First-principles data

titanium aluminum oxide (Ti6Al2O) (Fm-3m), Pb at the Ti position (PbTi), 1 in 24 by HSE06 (remark: doubtful: it includes the strain energy of another functional's geometry) -> substitution energy 3.12 eV
indium aluminum phosphide (In5Al2P7) (P1), Ga at the In position (GaIn) (site 3 of 5), 1 in 10 by r2SCAN -> substitution energy -0.24 eV
FePt3 (P4/mmm), Au substituting for Fe, 1 in 8 by r2SCAN -> substitution energy 1.45 eV
NaHgPO4 (Cmcm), S substituting for O (site 2 of 2), 1 in 16 by SevenNet-l3i5 (machine-learned potential) -> substitution energy 2.54 eV
stannite Cu2HgSnSe4 (I-42m), Si at the Sn position (SiSn), 1 in 5 by PET-OMat-S (machine-learned potential) -> substitution energy 0.04 eV
Zr-Nb-Zn compound ZrNbZn6 (P4/mmm), Ag at the Zn position (AgZn) (next to 4 Nb and 8 Zn), 1 in 24 by SevenNet-l3i5 (machine-learned potential) -> substitution energy 0.83 eV
spinel GeCu2O4 (I41/amd), Si substituting for Ge, 1 in 4 by SOGGA -> substitution energy -3.01 eV
Pd-Tl compound PdTl2 (I4/mcm), Li at the Pd position (LiPd), 1 in 8 by LDA (remark: doubtful: it includes the strain energy of another functional's geometry) -> substitution energy -0.19 eV
Ca-Y-Al compound CaY2Al9 (R-3m), Hf at the Ca position (HfCa), 1 in 4 by BEEF-vdW -> substitution energy 1.04 eV
CdHg2ZnTe4 (P-42m), In substituting for Zn, 1 in 4 by LDA (remark: doubtful: it includes the strain energy of another functional's geometry) -> substitution energy 0.30 eV
Zr6AuSn (Pm-3), Sb substituting for Sn, 1 in 4 by PBEsol -> substitution energy -0.20 eV
M-type GdTaO4 (C2/c), S at the O position (SO) (4-fold site), 1 in 16 by SevenNet-l3i5 (machine-learned potential) -> substitution energy 4.08 eV
La-Ag-Zn-Al compound La4AgZn2Al (R-3m), Ga at the Al position (GaAl), 1 in 4 by r2SCAN -> substitution energy -0.50 eV
cubic BaFeO3, Ta at the Ba position (TaBa), 1 in 8 by r2SCAN (remark: doubtful: it includes the strain energy of another functional's geometry) -> substitution energy 0.10 eV
chalcopyrite ZnSnP2 (I-42d), Er substituting for Sn, 1 in 8 by r2SCAN (remark: doubtful: it includes the strain energy of another functional's geometry) -> substitution energy -1.02 eV
tetragonal MoGe2, Cd at the Mo position (CdMo), 1 in 9 by SevenNet-0 (machine-learned potential) -> substitution energy 2.22 eV
Pd2NiSn4 (R-3m), Ga substituting for Sn (7-fold site), 1 in 16 by rev-vdW-DF2 (remark: doubtful: it includes the strain energy of another functional's geometry) -> substitution energy -0.34 eV
ScSbNi2O6 (R3), vanadium at the Ni position (site 2 of 2), 1 in 8 by PBEsol -> substitution energy -2.58 eV
ordered In0.6Al0.4Sb (R3m), Ga at the Al position (GaAl) (site 2 of 2), 1 in 8 by LDA (remark: doubtful: it includes the strain energy of another functional's geometry) -> substitution energy 0.11 eV
calcium zirconium titanium oxide (CaZrTi2O7) (C2), F at the O position (FO) (site 3 of 4), 1 in 21 by r²SCAN+D3(BJ)-ATM (remark: doubtful: it includes the strain energy of another functional's geometry) -> substitution energy 0.65 eV
Mg-Pd-In compound Mg5PdIn (P4/mmm), Cd at the In position (CdIn), 1 in 4 by r2SCAN -> substitution energy 0.34 eV
In3N2P (Cmc21), Cd substituting for In (site 3 of 3), 1 in 12 by r²SCAN+D3(BJ)-ATM -> substitution energy 1.21 eV
MgGa2 (I4/mmm), Al substituting for Mg, 1 in 9 by HSE06 -> substitution energy 0.35 eV
Sc-In-Al compound Sc5In2Al (Fmmm), Zn at the Al position (ZnAl), 1 in 4 by r²SCAN+D3(BJ)+SOC (remark: doubtful: it includes the strain energy of another functional's geometry) -> substitution energy 0.63 eV
trirutile WV2O6, Cu at the W position (Cu(W)), 1 in 4 by PBEsol -> substitution energy 2.48 eV
Si8CGe7 (Pm), Ga at the Si position (GaSi) (site 3 of 8), 1 in 16 by HSE06 -> substitution energy 0.70 eV
cesium hafnium bromide (CsHf2Br9) (P2/c), Te at the Br position (TeBr) (site 2 of 5), 1 in 36 by r²SCAN+D3(BJ) (remark: doubtful: it includes the strain energy of another functional's geometry) -> substitution energy 2.82 eV
Ca2Rh4GaSn3 (C222), Bi substituting for Sn (4-fold site), 1 in 9 by r²SCAN+rVV10 -> substitution energy 0.79 eV
columbite TiO2, Ge at the Ti position (GeTi), 1 in 8 by r2SCAN (remark: doubtful: it includes the strain energy of another functional's geometry) -> substitution energy 4.75 eV
hafnium zirconium titanium telluride (HfZrTiTe6) (P3m1), Bi at the Hf position (BiHf), 1 in 4 by PET-OMat-S (machine-learned potential) (remark: doubtful: it includes the strain energy of another functional's geometry) -> substitution energy 2.78 eV
indium gallium aluminum nitride (InGaAlN3) (P6_3mc), Ti at the In position (TiIn), 1 in 8 by PBEsol (remark: doubtful) -> substitution energy -2.78 eV
Ti-Nb-Ru-Al compound Ti2NbRuAl4 (Pmmm), W at the Nb position (WNb), 1 in 4 by HSE06 (remark: doubtful: it includes the strain energy of another functional's geometry) -> substitution energy 0.89 eV